DFT results

- isolated neutral Cr–Ir atom pair, lowest electronic state found: scalar-relativistic r2SCAN ΔE from the lowest to the next-lowest electronic configuration found at R = 0.4 Å 1 eV, ΔE from the lowest to the next-lowest electronic configuration found at R = 0.45 Å 0.39 eV, ΔE from the lowest to the next-lowest electronic configuration found at R = 0.5 Å 0.19 eV, ΔE from the lowest to the next-lowest electronic configuration found at R = 0.6 Å 0.77 eV, ΔE from the lowest to the next-lowest electronic configuration found at R = 0.7 Å 0.23 eV, ΔE from the lowest to the next-lowest electronic configuration found at R = 0.8 Å 0.15 eV
- an isolated pair of neutral Cr and Pb atoms, lowest electronic state found: scalar-relativistic r2SCAN ΔE from the lowest to the next-lowest electronic configuration found at R = 0.3 Å 0.23 eV, ΔE from the lowest to the next-lowest electronic configuration found at R = 0.5 Å 0.43 eV, ΔE from the lowest to the next-lowest electronic configuration found at R = 1 Å 0.63 eV, ΔE from the lowest to the next-lowest electronic configuration found at R = 1.1 Å 0.23 eV, ΔE from the lowest to the next-lowest electronic configuration found at R = 1.2 Å 0.23 eV, ΔE from the lowest to the next-lowest electronic configuration found at R = 1.3 Å 0.01 eV
- isolated neutral N–Xe atom pair, lowest electronic state found: scalar-relativistic r2SCAN ΔE from the lowest to the next-lowest electronic configuration found at R = 0.9 Å 0.05 eV, ΔE from the lowest to the next-lowest electronic configuration found at R = 2 Å 0.36 eV, ΔE from the lowest to the next-lowest electronic configuration found at R = 2.2 Å 0.69 eV
- isolated neutral B–Lu atom pair, lowest electronic state found: scalar-relativistic r2SCAN ΔE from the lowest to the next-lowest electronic configuration found at R = 1.5 Å 0.50 eV, ΔE from the lowest to the next-lowest electronic configuration found at R = 1.6 Å 0.02 eV, ΔE from the lowest to the next-lowest electronic configuration found at R = 1.8 Å 0.18 eV, ΔE from the lowest to the next-lowest electronic configuration found at R = 2 Å 0.66 eV
- isolated neutral Ne–Ti atom pair, lowest electronic state found: scalar-relativistic r2SCAN ΔE from the lowest to the next-lowest electronic configuration found at R = 0.8 Å 0.07 eV, ΔE from the lowest to the next-lowest electronic configuration found at R = 0.9 Å 0.35 eV, ΔE from the lowest to the next-lowest electronic configuration found at R = 1 Å 0.62 eV, ΔE from the lowest to the next-lowest electronic configuration found at R = 1.1 Å 0.75 eV, ΔE from the lowest to the next-lowest electronic configuration found at R = 1.2 Å 0.59 eV, ΔE from the lowest to the next-lowest electronic configuration found at R = 1.3 Å 0.24 eV
- an isolated pair of neutral S and Ge atoms, lowest electronic state found: scalar-relativistic r2SCAN ΔE from the lowest to the next-lowest electronic configuration found at R = 0.3 Å 0.44 eV, ΔE from the lowest to the next-lowest electronic configuration found at R = 0.35 Å 0.68 eV, ΔE from the lowest to the next-lowest electronic configuration found at R = 0.6 Å 0.27 eV
- isolated neutral Si–P atom pair, lowest electronic state found: scalar-relativistic r2SCAN ΔE from the lowest to the next-lowest electronic configuration found at R = 0.45 Å 0.94 eV, ΔE from the lowest to the next-lowest electronic configuration found at R = 1.8 Å 0.64 eV
- an isolated pair of neutral Be and K atoms, lowest electronic state found: scalar-relativistic r2SCAN ΔE from the lowest to the next-lowest electronic configuration found at R = 2.4 Å 0.15 eV, ΔE from the lowest to the next-lowest electronic configuration found at R = 2.6 Å 0.08 eV, ΔE from the lowest to the next-lowest electronic configuration found at R = 2.8 Å 0.27 eV, ΔE from the lowest to the next-lowest electronic configuration found at R = 3 Å 0.43 eV
- isolated neutral Y–Cd atom pair, lowest electronic state found: scalar-relativistic r2SCAN ΔE from the lowest to the next-lowest electronic configuration found at R = 2.2 Å 0.43 eV, ΔE from the lowest to the next-lowest electronic configuration found at R = 2.4 Å 0.44 eV, ΔE from the lowest to the next-lowest electronic configuration found at R = 2.6 Å 0.11 eV, ΔE from the lowest to the next-lowest electronic configuration found at R = 2.8 Å 0.04 eV, ΔE from the lowest to the next-lowest electronic configuration found at R = 3 Å 0.17 eV
- an isolated pair of neutral B and Fe atoms, lowest electronic state found: scalar-relativistic r2SCAN ΔE from the lowest to the next-lowest electronic configuration found at R = 0.8 Å 0.28 eV, ΔE from the lowest to the next-lowest electronic configuration found at R = 1.1 Å 0.89 eV, ΔE from the lowest to the next-lowest electronic configuration found at R = 1.2 Å 0.48 eV, ΔE from the lowest to the next-lowest electronic configuration found at R = 1.3 Å 0.14 eV, ΔE from the lowest to the next-lowest electronic configuration found at R = 1.4 Å 0.15 eV, ΔE from the lowest to the next-lowest electronic configuration found at R = 1.5 Å 0.33 eV
- an isolated pair of neutral B and Cd atoms, lowest electronic state found: scalar-relativistic r2SCAN ΔE from the lowest to the next-lowest electronic configuration found at R = 0.3 Å 0.77 eV, ΔE from the lowest to the next-lowest electronic configuration found at R = 0.35 Å 0.13 eV, ΔE from the lowest to the next-lowest electronic configuration found at R = 0.4 Å 0.38 eV, ΔE from the lowest to the next-lowest electronic configuration found at R = 0.45 Å 0.50 eV, ΔE from the lowest to the next-lowest electronic configuration found at R = 0.5 Å 0.46 eV, ΔE from the lowest to the next-lowest electronic configuration found at R = 0.6 Å 0.25 eV
- an isolated pair of neutral P and Pd atoms, lowest electronic state found: scalar-relativistic r2SCAN ΔE from the lowest to the next-lowest electronic configuration found at R = 0.9 Å 0.67 eV, ΔE from the lowest to the next-lowest electronic configuration found at R = 1.2 Å 0.80 eV, ΔE from the lowest to the next-lowest electronic configuration found at R = 1.3 Å 0.44 eV, ΔE from the lowest to the next-lowest electronic configuration found at R = 1.4 Å 0.21 eV, ΔE from the lowest to the next-lowest electronic configuration found at R = 1.5 Å 0.09 eV, ΔE from the lowest to the next-lowest electronic configuration found at R = 1.6 Å 0.04 eV
- isolated neutral Ge–Pt atom pair, lowest electronic state found: scalar-relativistic r2SCAN ΔE from the lowest to the next-lowest electronic configuration found at R = 0.4 Å 0.88 eV, ΔE from the lowest to the next-lowest electronic configuration found at R = 0.8 Å 0.97 eV, ΔE from the lowest to the next-lowest electronic configuration found at R = 0.9 Å 0.93 eV, ΔE from the lowest to the next-lowest electronic configuration found at R = 1 Å 0.91 eV, ΔE from the lowest to the next-lowest electronic configuration found at R = 1.1 Å 0.76 eV, ΔE from the lowest to the next-lowest electronic configuration found at R = 1.2 Å 0.28 eV
- isolated neutral He–Y atom pair, lowest electronic state found: scalar-relativistic r2SCAN ΔE from the lowest to the next-lowest electronic configuration found at R = 0.3 Å 0.10 eV, ΔE from the lowest to the next-lowest electronic configuration found at R = 0.35 Å 0.71 eV, ΔE from the lowest to the next-lowest electronic configuration found at R = 0.4 Å 0.89 eV, ΔE from the lowest to the next-lowest electronic configuration found at R = 0.45 Å 0.92 eV, ΔE from the lowest to the next-lowest electronic configuration found at R = 0.5 Å 0.84 eV, ΔE from the lowest to the next-lowest electronic configuration found at R = 0.6 Å 0.63 eV
- isolated neutral Li–Mo atom pair, lowest electronic state found: scalar-relativistic r2SCAN ΔE from the lowest to the next-lowest electronic configuration found at R = 1.8 Å 0.35 eV, ΔE from the lowest to the next-lowest electronic configuration found at R = 2 Å 0.73 eV, ΔE from the lowest to the next-lowest electronic configuration found at R = 2.2 Å 0.73 eV, ΔE from the lowest to the next-lowest electronic configuration found at R = 2.4 Å 0.72 eV
- isolated neutral Tc–Sn atom pair, lowest electronic state found: scalar-relativistic r2SCAN ΔE from the lowest to the next-lowest electronic configuration found at R = 0.35 Å 0.24 eV, ΔE from the lowest to the next-lowest electronic configuration found at R = 0.4 Å 0.07 eV, ΔE from the lowest to the next-lowest electronic configuration found at R = 0.45 Å 0.05 eV, ΔE from the lowest to the next-lowest electronic configuration found at R = 0.5 Å 0.40 eV, ΔE from the lowest to the next-lowest electronic configuration found at R = 1.1 Å 0.92 eV, ΔE from the lowest to the next-lowest electronic configuration found at R = 1.2 Å 0.89 eV